formula; symmetry; functional; result
Li2Ni3(P2O7)2; P21/c; r2SCAN+U; "closest P–O contact distance 1.50 Å; closest Li–O contact distance 1.92 Å; closest Ni–O contact distance 2.03 Å"
orthorhombic ordered Hf1.5Ti0.5Sb; Immm; DFT (r2SCAN); "closest Ti–Sb contact distance 2.87 Å; closest Hf–Ti contact distance 2.88 Å; closest Hf–Sb contact distance 2.90 Å"
Sc2Pt2CuZn; Ibam; DFT (r2SCAN); "closest Pt–Zn contact distance 2.61 Å; closest Pt–Cu contact distance 2.64 Å; closest Sc–Pt contact distance 2.73 Å"
BaCaSi; P-62m; DFT (r2SCAN); "closest Ca–Si contact distance 3.09 Å; closest Ba–Si contact distance 3.44 Å"
Zr2NiZn6; P-3m1; DFT (r2SCAN); "closest Ni–Zn contact distance 2.40 Å; closest Zr–Zn contact distance 2.88 Å"
monoclinic ordered GdAgTe0.5Se1.5; Cm; r2SCAN+rVV10; "closest Ag–Se contact distance 2.75 Å; closest Ag–Te contact distance 2.79 Å; closest Gd–Se contact distance 2.85 Å"
triclinic Au13Si2; P-1; DFT (r2SCAN); "closest Au–Si contact distance 2.45 Å; Au–Au nearest-neighbor distance 2.78 Å"
trigonal potassium hexafluoroplatinate(IV) (K2PtF6); P-3m1; DFT (r2SCAN); "closest Pt–F contact distance 1.95 Å; closest K–F contact distance 2.80 Å"
orthorhombic AlEuF5; Immm; DFT (r2SCAN); "closest Al–F contact distance 1.76 Å; closest Eu–F contact distance 2.38 Å"
trigonal Ga3CuY2; P3m1; DFT (r2SCAN); "closest Cu–Ga contact distance 2.53 Å; Ga–Ga nearest-neighbor distance 2.59 Å; closest Y–Cu contact distance 2.90 Å; closest Y–Ga contact distance 2.96 Å"
monoclinic K4Mo2O6S2·3H2O; C2/c; DFT (r2SCAN); "closest O–H contact distance 0.97 Å; closest Mo–O contact distance 1.75 Å; closest Mo–S contact distance 2.24 Å; closest K–O contact distance 2.71 Å"
orthorhombic C5H11NO2; Pnma; r2SCAN+rVV10; "closest C–H contact distance 1.09 Å; closest C–O contact distance 1.25 Å; closest C–N contact distance 1.50 Å"
hexagonal Bi2CuHf6; P-62m; DFT (r2SCAN); "closest Hf–Cu contact distance 2.62 Å; closest Hf–Bi contact distance 3.02 Å"
monoclinic ULi5S5; C2/m; DFT (r2SCAN); "closest Li–S contact distance 2.43 Å; closest U–S contact distance 2.58 Å"
LaBi3; I4/mmm; r2SCAN+rVV10; "Bi–Bi nearest-neighbor distance 3.33 Å; closest La–Bi contact distance 3.33 Å"
monoclinic Mo2V5Ti2; C2/m; DFT (r2SCAN); "V–V nearest-neighbor distance 2.58 Å; closest V–Mo contact distance 2.61 Å; closest Ti–V contact distance 2.71 Å"
triclinic Ca(ClO4)2·4H2O; P-1; r2SCAN+rVV10; "closest H–O contact distance 0.96 Å; closest Cl–O contact distance 1.43 Å; closest Ca–O contact distance 2.32 Å"
tetragonal ZnLa4Ca; P4/mmm; DFT (r2SCAN); "closest La–Zn contact distance 3.25 Å; La–La nearest-neighbor distance 3.64 Å; Ca–Ca nearest-neighbor distance 3.81 Å"
V6GeAs; Pm-3; DFT (r2SCAN); "V–V nearest-neighbor distance 2.34 Å; closest V–As contact distance 2.63 Å; closest V–Ge contact distance 2.64 Å"
orthorhombic Ga5Ru6Mo; Immm; DFT (r2SCAN); "closest Ru–Ga contact distance 2.58 Å; closest Mo–Ru contact distance 2.62 Å"
RbKPbS2; C2/m; r2SCAN+rVV10; "closest Pb–S contact distance 2.57 Å; closest K–S contact distance 3.04 Å; closest Rb–S contact distance 3.22 Å"
orthorhombic Zn3O2H2F4; Pnnm; DFT (r2SCAN); "closest O–H contact distance 0.97 Å; closest Zn–O contact distance 1.97 Å; closest Zn–F contact distance 2.01 Å"
tetragonal Ir5Sc4Ca; P4/mmm; DFT (r2SCAN); "closest Sc–Ir contact distance 2.70 Å; closest Ca–Ir contact distance 3.00 Å"
cubic Ni7Co; Fm-3m; DFT (r2SCAN); "closest Co–Ni contact distance 2.46 Å; Ni–Ni nearest-neighbor distance 2.46 Å"